BAs (F-43m) with Ge replacing 1.56% of the As atoms (5.7×10²⁰ cm⁻³), periodic charge-neutral doping, pristine r2SCAN lattice constants, SOC not included
functional: TASK on r2SCAN geometries
remark: the same calculation in HSE06 missed its lab check
calculated hole-induced band gap change in the pristine host (jellium model, equal carrier density): 0.010 eV
hole optical effective mass (undoped host, same hole concentration, jellium background): 0.292 m0
unscreened Drude plasma frequency of the pure host with equivalent jellium-compensated hole doping: 1.64 eV

Cu (space group Fm-3m), cleavage through a sheet of La on Cu sites in the (100) plane, 3.92 La per nm² or 1 per 4 primitive cells of the plane, neutral cell, cut between atomic planes 1.79 Å apart
functional: DFT (r2SCAN)
remark: not checked against measurements
change in work of separation per La solute atom vs. the undoped crystal, without surface relaxation: -1.49 eV
maximum traction under rigid separation: 16.0 GPa
relative shift of the maximum traction from the pure-crystal value: -31.9 %

a-InGaZnO₄ model prepared by cooling at 270 K/ps, O atom (bonded to 1 In, 1 Ga and 2 Zn; 3.13 Å from the defect) at an O vacancy with one H 4.0 Å away (charge +1; as H on metal; the missing O was bonded to 1 In and 2 Zn; the metals nearest to the vacant site are Zn at 1.8 Å, In at 2.2 Å, Zn at 2.3 Å, In at 2.8 Å and Ga at 3.1 Å)
functional: DFT (r2SCAN)
remark: not checked against measurements; a learned potential made the glass; includes a lasting rearrangement of the glass; without the cell's charged background, about 0.2 eV higher per unit of positive charge; with the core hole its sign may differ
O 1s BE shift (initial state only) vs. mean O BE of the defect-free film: -0.23 eV
defect-induced initial-state shift in the O 1s binding energy of the same atom: -0.26 eV

Si (space group Fd-3m), interstitial Ar at the perfect 60° dislocation, Burgers vector 1/2⟨110⟩, line along ⟨110⟩, glide plane (111), core structure: glide set, with a 5/7 ring and its core atoms paired along the line, one defect per 15.4 Å of line
functional: HSE06 on r2SCAN geometries
remark: not checked against measurements
ground-state charge of the core-segregated defect with E_F at the middle of the band gap: 0.00 e
most stable charge state in the bulk with the Fermi level at mid-gap: 0.00 e
bulk defect level (+2/+1) above E_v: 0.14 eV
bulk defect level (+1/0) above E_v: 0.29 eV

hydroxylated monoclinic ZrO2(-111), with 2.3 terminal OH, 2.3 bridging OH and 2.3 H2O per nm², surface O atom (bonded to H and Zr, and to In of the adsorbate; accepting an H bond from O; 0.3 Å below the adsorbate-free surface's top heavy atom) beside the adsorbed product of the step O-H* + InMe3 → O-InMe2* + CH4, coverage 0.75 per nm²
functional: r2SCAN on r2SCAN+rVV10 geometries
remark: the product may have lower forms
Bader atomic charge q(O) in the electronic ground state: -1.31 e
net Bader charge of the core-ionized oxygen atom, core-hole charge included: -0.85 e

TiSi2 (space group Fddd), randomly placed Ta atoms on Ti sites, 2.9 per 100 lattice sites, or 9% of the Ti sites
functional: r2SCAN on PBEsol geometries
approx. Ti share of PDOS(E_F): 77 %
approx. Si share of PDOS(E_F): 18 %
approx. Ta share of PDOS(E_F): 6 %

reaction [Hf(OH)₄(H₂O)₂] + C₄H₆O₅ ⇌ [Hf(C₄H₃O₅)(OH)(H₂O)₃] + 2 H₂O in aqueous solution, ligand, in any protonation state: L-malate
functional: ωB97M-V/SMD//B3LYP-D4 with 12 explicit outer waters
remark: not checked against measurements, and ωB97M-V/SMD's mean absolute error on binding constants is 2.5 log units
log_10 K (25 °C): 11.9
standard reaction Gibbs energy at 25 °C: -68.1 kJ/mol

Sb₂Te₃, primary knock-on tellurium atom, tetradymite structure, 6-fold coordinated by Sb, 140-atom supercell at 0 K, r2SCAN+rVV10 lattice constants, recoil ~3° from [0001] and 48° from a bond direction, impact parameter 2.4 Å with the Sb atom 2.1 Å ahead, single trajectory at 10.9 eV recoil energy
functional: DFT (r2SCAN)
remark: not checked against measurements
stored defect energy after relaxation: 3.60 eV

AlN, Hf on the Al site next to Zr on the Al site, charge +1, spin 1/2, about C1 symmetry, nucleus: Al with 4 N at 1.88 to 1.90 Å, 5.43 Å from the atom with the most spin, mean of 2 alike
functional: r2SCAN on HSE06 geometries
remark: the isotropic part lacks core polarization
a_iso(²⁷Al): 13.8 MHz
²⁷Al anisotropic hyperfine constant b (A∥ = a + 2b): 0.77 MHz

4H-SiC, Sc on the Si site next to Sc on the Si site, both defects at cubic (k) sites of the Si sublattice, net magnetic moment 0 μB at q = 0 and 1 μB at q = -1, not the lowest-energy form but a metastable one at q = -1
functional: hybrid DFT (HSE06)
remark: the spin is unsure; may be a broken-symmetry spin state; from an extrapolated curve; such barriers missed their lab check, and real ones can be far lower
classical hole capture barrier at charge -1 from the configuration coordinate diagram: 0.04 eV

CoSi (space group P213), Br migration by the interstitial mechanism, on the way Br takes a site of Co and pushes that atom out, under 1 bar of Br2, as if the solution stayed dilute and no compound formed
functional: RPBE + harmonic transition-state theory on rescaled r2SCAN geometries and vibrations
remark: not checked against measurements; the small cell strains the interstitial, raising its energy; the small cell strains the saddle, raising its energy; one saddle of the network is mostly a move of host atoms, with an assumed prefactor; an unconverged hop may be higher
log₁₀ of the permeability Φ (atoms m⁻¹ s⁻¹) at 100 °C: -135.0
log₁₀ of the permeability Φ (atoms m⁻¹ s⁻¹) at 400 °C: -67.3
log₁₀ of the permeability Φ (atoms m⁻¹ s⁻¹) at 800 °C: -36.0

gaseous Rh(NH2)(chd), name: amido(1,3-cyclohexadiene)rhodium
functional: binary-encounter-Bethe (BEB) theory on G0W0 levels//ωB97X-D3(BJ)
remark: not checked against measurements
maximum of the total ionization cross section σ_ion(E) for electron collisions: 26.5 Å²
energy of the electron-impact ionisation cross-section maximum: 72 eV

tetragonal SrTiO₃, Tc on the Ti site, charge -1, spin 1, about C2h symmetry, nucleus: O with 1 Ti at 1.87 Å, 1 Tc at 2.01 Å and 2 Sr at 2.70 to 2.71 Å, 2.01 Å from the atom with the most spin, mean of 2 alike
functional: hybrid DFT (HSE06)
remark: some of the distortion may be the host's own
isotropic ¹⁷O HFCC: 0.03 MHz
¹⁷O anisotropic hfi parameter (A∥ − a)/2: 2.34 MHz
¹⁷O quadrupole coupling constant: -2.03 MHz
EFG asymmetry parameter η: 0.16
∫(ρ↑ − ρ↓) dV over the atom's Voronoi cell: 0.057 electrons
site-projected net spin of p character (PAW sphere): 0.032 electrons

perovskite-type SrHfO₃ in which carbon replaces 1 of the hafnium atoms in 8 formula units, zero stress, P1, pseudocubic a ≤ b ≤ c, monodomain, 0 K, clamped
functional: r2SCAN+rVV10 with PBEsol's Born charges and ε∞
remark: not checked against measurements
dielectric constant along c between fields of ±1 MV/cm: 24.2
induced polarization P_ind at E = 1 MV/cm (along c, stiffer polarity): 2.03 μC/cm²
volumetric energy density stored at a c-axis bias of 1 MV/cm of the stiffer polarity: 1.01 J/cm³
change in c-axis polarization on applying 1 MV/cm along c with the softer polarity: 2.08 μC/cm²
energy stored per unit volume at 1 MV/cm with the field along c in the more easily polarised sense: 1.05 J/cm³

initially bare amorphous HfO2, then modified (O replaced by 2 Br: 2.5 per nm²), recoil ejection of Hf from the surface, kick along the outward normal to the Hf atom, which has 3 Hf-O and 4 Hf-Br bonds to the surface and lies 1.62 Å below the highest atom, 1.19 nm² cell at 0 K, one trajectory after a recoil of 12.24 eV, the departing fragment being the kicked atoms with any ligands that hung on them, less any that have broken away
functional: r2SCAN molecular dynamics
remark: may be off, as the trajectory didn't conserve energy well; a learned potential made the glass
magnetic moment within the departing fragment's atomic spheres at 15.48 fs: 0.00 μB
magnetic moment within the departing fragment's atomic spheres at 32.93 fs: 0.00 μB
magnetic moment within the departing fragment's atomic spheres at 53.93 fs: 0.00 μB
magnetic moment within the departing fragment's atomic spheres at 86.93 fs: 0.00 μB
magnetic moment within the departing fragment's atomic spheres at 143.93 fs: 0.00 μB
magnetic moment within the departing fragment's atomic spheres at 275.92 fs: 0.00 μB

gallium zinc oxide (amorphous, 2 Ga per 1 Zn), O atom (bonded to 1 Ga and 2 Zn; 3.39 Å from the defect) at interstitial H (charge -1; as H on metal; nearest metals Zn at 1.7 Å, Ga at 1.7 Å, Ga at 2.8 Å, Ga at 3.0 Å and Ga at 3.4 Å)
functional: LAK on r2SCAN geometries
remark: such values missed their lab check; a learned potential made the glass; usually not the lowest form at this charge
NQCC C_Q for ¹⁷O: 5.01 MHz

amorphous mixed oxide of indium, gallium and zinc in the atomic proportions 10:1:1, O atom (bonded to 3 In and 1 Zn; 3.45 Å from the defect) at an O vacancy holding two H (charge +2; as one H on metal and a hydroxyl; the missing O was bonded to 2 In and 1 Ga; nearest metals Ga at 1.8 Å, In at 2.0 Å, In at 2.3 Å, In at 3.2 Å and In at 3.5 Å)
functional: DFT (r2SCAN)
remark: not checked against measurements; a learned potential made the glass; without the cell's charged background, about 0.2 eV higher per unit of positive charge; with the core hole its sign may differ
O 1s BE shift (initial state only) vs. mean O BE of the defect-free film: 0.25 eV
defect-induced initial-state shift in the O 1s binding energy of the same atom: 0.22 eV

SiH₂I₂* → SiH₂I* + I* on Ni/Si-terminated NiSi(111) with 8.6 preadsorbed CO per nm², 1.16 nm² of surface per periodic cell
functional: harmonic transition-state theory on RPBE//rev-vdW-DF2
remark: the surface itself rearranges; the layer rearranges into a higher form than its reference, and a lower one may exist
log10 of the reverse reaction rate per site in s⁻¹ at unit coverages and 300 °C: -8.3

amorphous mixed oxide of indium, gallium and zinc in the atomic proportions 3:2:1, O atom (neighbours Ga at 1.91 Å (which has 4 O), In at 2.15 Å (4 O), In at 2.15 Å (6 O), Zn at 2.18 Å (5 O); 3.19 Å from the defect) at an O vacancy with one H 3.1 Å away (charge 0; as H on metal; the missing O was bonded to 2 In and 2 Ga; the metals nearest to the vacant site are Zn at 2.2 Å, In at 2.2 Å, In at 2.3 Å, In at 2.5 Å and Ga at 3.6 Å)
functional: LAK on r2SCAN geometries
remark: not checked against measurements; a learned potential made the glass; it may ionize in a larger cell; this form is never the stable one in HSE06
A_iso(¹⁷O): -68.2 MHz
oxygen-17 principal hyperfine parameter A of smallest magnitude: -61.1 MHz
principal ¹⁷O hyperfine coupling constant of intermediate magnitude: -61.2 MHz
¹⁷O HFC tensor principal value of greatest magnitude: -82.2 MHz

CuAl₂ (space group I4/mcm, tetragonal), suspended (110)-oriented film, 3.11 nm in thickness,, 29 atomic layers, Al termination on both faces, as-cut d_12 = 1.35 Å to the subsurface Al layer, ordered O overlayer on the top face, coverage 4.9 atoms nm⁻²
functional: RPBE on rescaled r2SCAN geometries
remark: not checked against measurements
adsorption energy per O atom relative to ½ O₂ (negative = bound, no ZPE): -3.80 eV

MoP (space group P6̄m2, hexagonal), free-standing [0001] nanowire (d = 1.18 nm), wire stoichiometry Mo₁₂P₁₂, 24 atoms in the 1D unit cell, temperature 300 K, axial current flow
functional: RPBE on rescaled r2SCAN geometries
remark: not checked against measurements; functionals differ widely on its moments
σ/σ_bulk (same constant τ): 0.556
relative contribution of the higher-conductance spin channel to the ballistic conductance: 50 %

gaseous HfCp(NH2)3, name: triamido(cyclopentadienyl)hafnium
functional: G0W0@ωB97X-D3(BJ)//ωB97X-D3(BJ)
remark: not checked against measurements
E_B of occupied level 13 (numbered from the HOMO, degenerate levels grouped): 22.6 eV
E_B of occupied level 14 (numbered from the HOMO, degenerate levels grouped): 25.0 eV
E_B of occupied level 15 (numbered from the HOMO, degenerate levels grouped): 27.1 eV
E_B of occupied level 16 (numbered from the HOMO, degenerate levels grouped): 39.5 eV

cubic Y2O3 (space group Ia-3), Si on Y's site, on the Y site with 6 O neighbours at a mean 2.28 Å, net spin 1 μB at charge 0 and 0 μB at charge -1, in a metastable form at charge 0
functional: HISS + one-dimensional multiphonon theory with HSE06 coupling
remark: it has rearranged away from the named sites; one charge is never the lowest (negative U); such values missed their lab check badly, and real capture can be far faster
σ_n (direct multiphonon, 300 K, q = 0): 3.1e-14 cm²

amorphous Ga-Zn oxide (Ga:Zn = 5:1), O atom (bonded to 3 Ga and 1 Zn at 1.86 to 2.10 Å), defect-free, quenched sample 8
functional: LAK on r2SCAN geometries
remark: such values missed their lab check; a learned potential made the glass
NQCC C_Q for ¹⁷O: -3.32 MHz